First-principles data

r²SCAN+rVV10 gives CuGePTe in R3m a bulk modulus of 70 GPa. r2SCAN gives NbMoB<sub>3</sub> in Cmcm a shear modulus of 217 GPa and a Young's modulus of 527 GPa. r2SCAN gives IrPt2 in P-3m1 a magnetic moment of 0.00 μB per atom. r2SCAN gives Ni6SiB2 in Immm a calculated band gap of 0.00 eV. r²SCAN+U predicts that V2SiO4 in Pnma has a density of 4.16 g/cm³ and an energy above competing phases of 27 meV/atom. the study of a defect (r²SCAN, against HSE06's band edges) gives silver at an interstitial site (Ag<sub>i</sub>) in NiSi<sub>64</sub> in R-3m a defect's formation energy in mid-gap, under the growth that favours it of 2.29 eV and an interstitial's formation energy in mid-gap, from its element of 2.29 eV. r²SCAN+rVV10 gives CsMgAlF<sub>6</sub> in Imma a formation energy of -3.80 eV per atom. r2SCAN gives Ca<sub>3</sub>SnTe<sub>4</sub> in R-3m (elements: metals) an energy of the cheapest swap of two unlike atoms of -0.12 eV. r2SCAN gives HfZr2Mn8Al in P3m1 a formation energy of -0.16 eV per atom. r2SCAN predicts that NaAu<sub>2</sub>Zn<sub>3</sub> in P6/mmm has a shear modulus of 25 GPa and a Young's modulus of 68 GPa. the study of doping limits (r²SCAN, against HSE06's band edges) gives DyNbO<sub>4</sub> in I4<sub>1</sub>/a a p-type doping limit above the valence-band top of 1.37 eV. r2SCAN gives CsYMo<sub>2</sub>O<sub>8</sub> in P2/c a volume of 16.2 Å³ per atom. r2SCAN gives Sr<sub>2</sub>GdMoO<sub>6</sub> in P2<sub>1</sub>/c a density of 6.16 g/cm³, an energy above competing phases of 20 meV/atom and a cohesive energy of 6.03 eV/atom. HSE06 predicts that ZnBe<sub>2</sub>Te<sub>3</sub> in Cc has a calculated least direct gap of 3.11 eV, a calculated band gap with spin-orbit coupling of 2.44 eV, a density of 5.29 g/cm³ and an energy above competing phases of 14 meV/atom. an optimally tuned hybrid (PBE-based, with a spin-orbit correction) gives ilmenite-type MgGeO3 in R-3 a calculated excess of the least direct gap over the band gap, by the optimally tuned hybrid of 0.11 eV. r2SCAN gives Cu<sub>5</sub>Au<sub>7</sub> in C2/m a density of 15.52 g/cm³, an energy above competing phases of 32 meV/atom, a cohesive energy of 3.64 eV/atom and a states at Fermi level of 0.27 per eV per atom. band alignment (HSE06, as a correction to r²SCAN) gives BaZn<sub>2</sub>Si<sub>2</sub>O<sub>7</sub>(110) in Cmcm (remark: about 0.5 eV less on a face of like energy) a limiting barrier from InP by HSE06 at the most stable face of 1.54 eV. r²SCAN+rVV10 gives WSeS(0001) in P-3m1 (remark: about 0.7 eV less on a face of like energy) a semilocal electron affinity of 4.46 eV and a semilocal ionisation energy of 5.20 eV. r²SCAN+rVV10 predicts that NaGdBr<sub>4</sub> in P2/c has a largest atomic moment of 6.96 μB, a magnetisation of 0.00 T and a lead of parallel spins over the best other order of -1 meV per magnetic atom. r2SCAN predicts that Pt<sub>31</sub>IrS<sub>32</sub> in Immm has a volume of 18.6 Å³ per atom. r2SCAN gives Zr<sub>4</sub>GaN<sub>2</sub> in Cmcm a volume of 15.7 Å³ per atom. r2SCAN predicts that K<sub>2</sub>Cd<sub>3</sub>GeP<sub>4</sub>(01-11) in P-3m1 has a surface energy of 0.38 J/m². r²SCAN+rVV10 gives NaYTe2 in R-3m a volume of 31.3 Å³ per atom. r2SCAN predicts that BaPd<sub>2</sub>Zn<sub>2</sub>(111) in Fddd (remark: on (111), with the saddle 0.56 eV below the gas) has a barrier to splitting gaseous H2S in r2SCAN of 0.00 eV.